We ran HSE06 on Sr2GaSnN (P21/m) and found that its computed bandgap is 0.12 eV.

When Ba2Ti11O24 (P1) is calculated with HSE06, the computed bandgap is 4.36 eV.

When Th(SeO3)(SeO4) (P21/c) is calculated with an optimally tuned hybrid with spin-orbit coupling, the computed bandgap is 7.10 eV.

When BiSnSe2Br (C2/m) is calculated with HSE06, the computed bandgap is 0.68 eV.

We ran r²SCAN on Mo24ZnSi7 (Im-3) and found that its computed bandgap is 0.00 eV.

When MgSnAsP (I212121) is calculated with an optimally tuned hybrid with spin-orbit coupling, the computed bandgap is 1.84 eV.

When Sr3Ga2O6 (P21/c) is calculated with HSE06, the computed bandgap is 4.28 eV.

When CdBeSe2 (Pna21) is calculated with HSE06, the computed bandgap is 2.87 eV.

We ran r²SCAN on Zr6Si2O15 (Cm) and found that its computed bandgap is 2.45 eV.

When MgHgSe2 (Pmn21) is calculated with HSE06, the computed bandgap is 1.32 eV.

We ran HSE06 on Li5AlSi2O8 (Pc) and found that its computed bandgap is 6.96 eV.

When PrLuO3 perovskite is calculated with r²SCAN (remark: 4f levels left out), the computed bandgap is 4.98 eV.

When Zn2As2O7 (zinc pyroarsenate) (C2/m) is calculated with r²SCAN, the computed bandgap is 2.74 eV.

We ran evGW0 on Sc2Ti2O7 (Fd-3m) and found that its computed bandgap is 4.51 eV.

When Ag2VO2(AsO4) (P-1) is calculated with r²SCAN, the computed bandgap is 1.68 eV.

We ran HSE06 on SrCa2O3 (P-3m1) and found that its computed bandgap is 5.01 eV.

In the lab, CsDyZnTe3 (Cmcm) shows a band gap of 2.12 eV (approximate value). We ran HSE06 on CsDyZnTe3 (Cmcm) (remark: 4f levels left out) and found that its computed bandgap is 2.13 eV.

We ran HSE06 on In8Se12S3 (C2/c) and found that its computed bandgap is 2.18 eV.

When MgZnTeSe (R3m) is calculated with HSE06+D3, the computed bandgap is 2.66 eV.

When BaZn3 (Pmmn) is calculated with r2SCAN+rVV10, the computed bandgap is 0.00 eV.

When AuAsSe (Pnma) is calculated with r²SCAN, the computed bandgap is 0.00 eV.

When Bi3S4 (R-3m) is calculated with r2SCAN+D4, the computed bandgap is 0.00 eV.

When KYP2O7 (Cmcm) is calculated with HSE06, the computed bandgap is 7.11 eV.

When TiZn (Fd-3m) is calculated with HSE06, the computed bandgap is 0.00 eV.

We ran r²SCAN on Ni2AlGe3 (C2221) and found that its computed bandgap is 0.00 eV.

We ran HSE06 on GaOF (P41212) and found that its computed bandgap is 5.12 eV.

We ran HSE06 on NiSi15(CN2)8N16 (P1) and found that its computed bandgap is 0.59 eV.

We ran GW (G₀W₀@r2SCAN) on spinel dilithium tetrachlorozincate (start: r²SCAN) and found that its computed bandgap is 7.43 eV.

We ran DD-r2SCANH with spin-orbit coupling on TlSbO2 (C2/c) and found that its computed bandgap is 2.52 eV.

When Bi2MgSnO6 (R3) is calculated with HSE06, the computed bandgap is 4.38 eV.

We ran HSE06 on BiAl7V24O72 (P-1) and found that its computed bandgap is 3.42 eV.

When MnAl2Si (P21/c) is calculated with r²SCAN, the computed bandgap is 0.34 eV.